First-principles data

According to r2SCAN meta-GGA, LaTiNbO6 in Pna21 has a formation energy of -3.4 eV per atom. According to r2SCAN meta-GGA, Zr5Mn4Zn in P4/mmm, tetragonal has a formation energy of -0.1 eV per atom.